Simulation summary

crystal; functional; Eckart tunneling correction factor for the highest transition state at 100 °C; Eckart tunneling correction factor for the highest transition state at 200 °C; Eckart tunneling correction factor for the highest transition state at 300 °C; Eckart tunneling correction factor for the highest transition state at 400 °C
gas-phase conversion of Sn(CH3)F3 to SnF4 via protonolysis by HF with release of CH4; ωB97M-V//ωB97X-D3(BJ); 2.9; 1.9; 1.5; 1.3
the gas-phase protolysis Hf(CH3O)3F + CH3OH → Hf(CH3O)4 + HF; ωB97M-V//ωB97X-D3(BJ); 1; 1; 1; 1
gas-phase abstraction Si(CH3)3(N(CH3)2) + O → Si(CH3)3(N(CH2)(CH3)) + OH; ωB97M-V//ωB97X-D3(BJ); 1; 1; 1; 1